Within r2SCAN-L, CrBO4 (No. 82) (remark: doubtful) is found to have a harmonic average of the effective mass of holes over crystal directions of 4.124 m₀. Within r2SCAN+D3(BJ), C28H14O6 (P21/c) is found to have a harmonic average of the effective mass of holes over crystal directions of 2.820 m₀. Ta2S5 (No. 15) was studied in LDA, where its harmonic average of the effective mass of holes over crystal directions equals 0.405 m₀. pyrite-type SiN2 was studied in mBJ (remark: doubtful), where its harmonic average of the effective mass of holes over crystal directions equals 0.730 m₀. Within PBEsol, CsMg4SbBi2 (No. 123) is found to have a harmonic average of the effective mass of holes over crystal directions of 0.258 m₀, a G_Hill of 14.89 GPa, a Young's modulus (Voigt–Reuss–Hill average) of 36.58 GPa, a c11 of 57.34 GPa and a c12 of 10.09 GPa. Within PBEsol, Hf2Ca2S3O3 (No. 42) (using the Ca2Ti2S3O3 cell parameters) (remark: doubtful) is found to have a harmonic average of the effective mass of holes over crystal directions of 2.152 m₀. calcite-type MnCO3 (uniaxial strain ∥ [0001]: +2%, transverse dimensions constant) was studied in LDA (remark: doubtful), where its harmonic average of the effective mass of holes over crystal directions equals 3.065 m₀. YbCs2BrCl3 (No. 63) was studied in PBEsol (remark: doubtful), where its harmonic average of the effective mass of holes over crystal directions equals 1.641 m₀. Within PBEsol, Sn2RbTlO3 (No. 166) is found to have a harmonic average of the effective mass of holes over crystal directions of 0.238 m₀ and a median photon energy of the optical transitions of 3.588 eV. Within LDA, Mg4KPAs2 (No. 123) (external pressure of 2 GPa) is found to have a harmonic average of the effective mass of holes over crystal directions of 0.583 m₀. Ga2Te2ClBr (No. 2) (P-1 site ordering, fraction of unlike pairs = 50%) was studied in r2SCAN+D4, where its harmonic average of the effective mass of holes over crystal directions equals 0.529 m₀ and its energy relative to the Cm ordering equals 0.259 meV/atom. Within rVV10, C2N2Te3 (Pnma) (remark: doubtful) is found to have a harmonic average of the effective mass of holes over crystal directions of 0.726 m₀. Mg6GeO8 (No. 225) (-0.8% biaxial strain parallel to (001)) was studied in r2SCAN+rVV10 (remark: doubtful), where its harmonic average of the effective mass of holes over crystal directions equals 1.577 m₀. F (No. 69) was studied in r2SCAN+D3(BJ) (remark: doubtful), where its harmonic average of the effective mass of holes over crystal directions equals 2.992 m₀. Within r2SCAN+D3(BJ), beta-V2O5 (No. 11) (biaxially strained by +2% in the (001) plane, cell otherwise fixed) is found to have a harmonic average of the effective mass of holes over crystal directions of 2.273 m₀, an energy relative to the unstrained structure of 7.382 meV/atom and a mean biaxial stress (tension positive) of 5.531 GPa. Within PBEsol, SnSr3Te4 (No. 25) is found to have a harmonic average of the effective mass of holes over crystal directions of 0.305 m₀.